Calculated properties

compound & case & theory & remark & result \\
\hline
one S atom on free-standing graphene with a single C vacancy whose 3 rim atoms are replaced by N & where it lands & r2SCAN+rVV10 & - & harmonic wavenumber of the guest with the sheet held still (highest mode) 400 cm-1; harmonic wavenumber of the guest with the sheet held still (2nd highest mode) 357 cm-1; harmonic wavenumber of the guest with the sheet held still (3rd highest mode) 277 cm-1 \\
bare (101) surface of anatase TiO2 & ordered monolayer of the thiol C6HF5S (R-SH → RS* + H*, R = pentafluorophenyl, H* on a surface anion), 2.58 molecules per nm², 1 per cell & rev-vdW-DF2 & this kind of calculation missed its lab check & monolayer thickness (from the uncoated surface's top atom to the molecules', not counting H) 4.6 Å \\
amorphous In-Zn oxide (In:Zn = 1:1) & O atom (bonded to 3 In and 1 Zn; 3.98 Å from the defect) at interstitial H (charge +1; as a hydroxyl; nearest metals Zn at 2.5 Å, Zn at 2.5 Å, In at 2.7 Å, In at 3.0 Å and In at 3.0 Å) & LAK on r2SCAN geometries & such values missed their lab check; a learned potential made the glass; the sign means little, as η is near 1 & quadrupole coupling C_Q of ¹⁷O -1.05 MHz \\
reaction RhCl(CO)2* + H* → Rh(CO)2* + HCl* on the Rh(100) surface & - & RPBE//rev-vdW-DF2 & close to its periodic image, so may depend on the cell's size; the path's real top is probably higher; only an estimate, as no saddle converged; a reactant or product has no intact minimum & activation barrier from the separately adsorbed reactants 1.41 eV \\
α-cristobalite SiO2(101) slab with a surface concentration of 4.9 F atoms per nm² & ligand transfer F* + PCl3 → Cl* + PFCl2, which hands Cl to a top Si atom (originally bonded to 3 O and 1 F), 1.63 nm² cell & rev-vdW-DF2//r2SCAN+rVV10 & r2SCAN+rVV10 missed its lab check on barriers & activation barrier (from the adsorbed state) 2.01 eV; transition-state energy (relative to the separated reactants) 1.73 eV; reverse barrier (from the adsorbed products) 1.68 eV; overall barrier (largest rise from any state to a later one, desorption included) 2.01 eV \\
bare TiN(100) & C atom (in C2H5; bonded to 3 H and C; one of 2 alike) of the adsorbed product of the step ZnEt* → Zn* + Et* (earlier: ZnEt2 dissociates at its bond to Et), coverage 0.86 per nm² & PBEsol ΔSCF on r2SCAN+rVV10 geometries & not checked against measurements; the product may have lower forms & core-level C 1s binding-energy shift (relative to C bonded to 3 H and C in gaseous ZnEt2, after adding the adsorbate-free surface's work function) -2.61 eV \\
GaP(001)-2×2:H & reaction Mg(C5H5)2(g) + H* → MgC5H5* + C5H6(g) (exchange with a surface group; the molecule's C atom bonds to the surface group's H atom, and the rest of the molecule stays on the surface) at a surface P atom, one H on each dimer, 1.18 nm² cell & rev-vdW-DF2//r2SCAN+rVV10 & not checked against measurements & reaction energy (from the separated reactants to the separated products) 0.10 eV; reaction energy (from the separated reactants to the adsorbed products, before desorption) -0.12 eV; desorption energy of the gaseous product 0.22 eV \\
cleavage of the Al–EtCp bond in adsorbed Al(CH3CH(CH2)CH3)2(EtCp) to give Al(CH3CH(CH2)CH3)2* + EtCp* on Ni2Al3(10-11), Al-terminated & - & rev-vdW-DF2 & - & Al-C distance in the transition state (breaking bond) 2.64 Å; magnitude of the transition state's imaginary frequency (rigid slab) 57 cm-1; net Bader charge on the adsorbate in the transition state -1.81 e; zero-point correction to the forward barrier 0.02 eV \\
Ge(100) (2×1) dimer surface, one OH and one H per dimer, OH on the same-side atom of successive dimers & reaction O-H* + ZrCp(NMe2)3 → O-Zr(C5H5)(NMe2)2* + HNMe2 (first ligand exchange), 1.28 nm² cell & r2SCAN+rVV10 & not checked against measurements & adsorption energy before reaction (negative if bound) -1.06 eV; reaction energy (from the separated reactants to the separated products) -1.52 eV; reaction energy (from the separated reactants to the separated products, at the best site found) -1.65 eV; reaction energy (from the separated reactants to the adsorbed products, before desorption) -2.34 eV; desorption energy of the gaseous product 0.82 eV \\
cluster of 5 magnesium atoms on hydroxylated monoclinic HfO2(-111) with 2.3 terminal OH per nm² and 2.3 bridging OH per nm² & lowest form found, unreacted with the surface & GGA-PBEsol & the same calculation in r2SCAN+rVV10 missed its lab check; may include a change of the surface itself & energy to detach one atom as an isolated adatom 0.21 eV \\
a-Al2O3 with 7.2 F atoms/nm² & etch step *AlF2 + *O + HF(g) + HF(g) → *AlF2-F + *O-H + HF(g) (HF splitting its H-F bond over AlF2 and O, with a second HF as the proton's relay), at a site with one Al that starts bonded to F at 1.65, F at 1.72, O at 1.79 and O at 1.82 Å, 1.11 nm² cell & r2SCAN+rVV10 & not checked against measurements; a higher saddle may lie on the way; a lower path may exist; one patch of a glass that a learned potential made; one site of one small amorphous model; the barrier may be largely the molecule's release from another site; the surface is metastable, as it has a lower form & activation barrier (from the adsorbed state) 0.96 eV; transition-state energy (relative to the separated reactants) -1.03 eV; reverse barrier (from the adsorbed products) 0.35 eV \\
layer of atomic O on the Ru/Si-terminated CsCl-type RuSi(110) surface & 9.6 O atoms/nm² & r2SCAN+rVV10 on rescaled rev-vdW-DF2 geometries & the same calculation in rev-vdW-DF2 missed its lab check on pure metals; the layer reconstructs the surface, and other reconstructions may be lower; metastable, as a structure with another adatom moved lies lower & mean adsorption energy per O atom (O taken from gaseous H2O minus H2, negative if exothermic) -0.34 eV \\